DFT results

vdW-DF gives Zn2SnSiO6 in R3 an electron effective mass m* of 0.24 mₑ. PBEsol+U predicts that TiSiO4 in Cmmm has an electron effective mass m* of 0.89 mₑ. DFT (LDA) predicts that SnSi7C8 in P3m1 has an electron effective mass m* of 0.41 mₑ. DFT-PBEsol predicts that ordered Sc0.5Al0.5N in I41/amd has an electron effective mass m* of 0.35 mₑ. LAK gives HfGeSi2O8 in Immm (on the lattice of HfSnSi2O8) an electron effective mass m* of 0.34 mₑ. revPBE+D3(BJ) gives beta-tridymite SiO2 in P63/mmc (+1.5% shear strain between [1-100] and [11-20]) an electron effective mass m* of 3.76 mₑ. In the lab, SiO2 (amorphous) shows an electron mass of 0.5 m_e (film, tunnelling effective mass, thermally grown thin oxide, Fowler-Nordheim tunnelling). PBE+D3(BJ) gives CuAlBr4 in Cmmm an electron effective mass m* of 0.30 mₑ. DFT-PBEsol predicts that HgZn3Se2Te2 in Pmm2 (+1% uniaxial strain along [100]) has an electron effective mass m* of 0.04 mₑ. DFT (LDA) gives InGaS2 in P-6m2 an electron effective mass m* of 0.15 mₑ. DFT-PBE predicts that HfSi2N4 in R3m has an electron effective mass m* of 0.33 mₑ. GLLB-SC predicts that Ga3PAs2 in P3m1 has an electron effective mass m* of 0.09 mₑ. DFT-PBE predicts that a two-dimensional (2D) nanosheet of AgP2BiSe6 (-1.5% in-plane biaxial strain) has an electron effective mass m* of 0.20 mₑ.